DFT results

| crystal | space group | system | theory | remark | γ_surf [J m⁻²] |
|---|---|---|---|---|---|
| Cu7In6 | R-3m | (10-11) slab, slab thickness = 8.9 Å | HSEsol | doubtful: it includes the strain energy of another functional's geometry | 0.82 |
| Ni3Sb2As2 | P21/c | (010) surface, 6.4 Å film | PET-OMat-S (machine-learned potential) | - | 0.77 |
| BaCoO2 | P3121 | (10-10) slab, slab thickness = 16.4 Å | hybrid DFT (HSE06) | - | 0.72 |
| GaNbO4 | I41md | (110) slab, slab thickness = 9.3 Å | DFT (PBEsol) | - | 0.85 |